First-principles data

trigonal Lu2O2Se in P-3m1 was studied in DD-RSH-CAM with spin-orbit coupling, where its computed VBM–CBM gap equals 3.3 eV. Within HSE06, orthorhombic KGe3P3 in Pmc2_1 is found to have a computed VBM–CBM gap of 1.8 eV. Within r2SCAN, trigonal CeThN2Te in P3m1 is found to have a computed VBM–CBM gap of 0.7 eV. Within HSE06, monoclinic NaBi(CO3)2 in C2/c is found to have a computed VBM–CBM gap of 5.2 eV. Within r²SCAN+rVV10, hexagonal HCl in P6_3/mcm is found to have a computed VBM–CBM gap of 6.1 eV. TlAsTe2 in Cc was studied in HSE06, where its computed VBM–CBM gap equals 1.3 eV. Experimentally, TlAsTe2 (amorphous) has an optical gap of 0.62 eV (300 K). tetragonal ZrF4 (zirconium fluoride) in I-42m was studied in r2SCAN, where its computed VBM–CBM gap equals 5.7 eV. CuS in R3m was studied in PBEsol, where its computed VBM–CBM gap equals 0.0 eV. Within HSE06, rhombohedral CaGe(BO3)2 in R-3 is found to have a computed VBM–CBM gap of 6.7 eV. hexagonal CsYO2 (cesium yttrium oxide) in P6_3/mmc was studied in HSE06, where its computed VBM–CBM gap equals 4.2 eV. HfH3 in Pm-3n was studied in r2SCAN, where its computed VBM–CBM gap equals 0.0 eV. K4ZnP2 in R-3m was studied in HSE06, where its computed VBM–CBM gap equals 1.6 eV. Within HSE06, defect chalcopyrite HgGa2Se4 in I-4 is found to have a computed VBM–CBM gap of 1.9 eV. When it is measured, the band gap is 1.95 eV (single crystal, photoelectric measurements). monoclinic HgSn2S5 (mercury tin sulfide) in P2_1/m was studied in HSE06, where its computed VBM–CBM gap equals 1.0 eV. cubic intermetallic ScPdCu4 in F-43m was studied in r2SCAN, where its computed VBM–CBM gap equals 0.0 eV. Within HSE06, Pr3AgO6 in P-1 (remark: 4f levels left out) is found to have a computed VBM–CBM gap of 2.5 eV.